Calculated properties

alpha-quartz SiO2 in P3221, interstitial N, charge +1 / r2SCAN / Bader charge of one O atom 0.6 Å from the defect center -0.37 e / Si Bader charge (mean of 2 atoms, 2.2 Å from defect centre) 3.19 e / Bader charge of one O atom 2.6 Å from the defect center -1.61 e / Bader charge of one O atom 2.7 Å from the defect center -1.60 e / Bader charge of one O atom 2.8 Å from the defect center -1.60 e / Bader charge of one O atom 2.9 Å from the defect center -1.58 e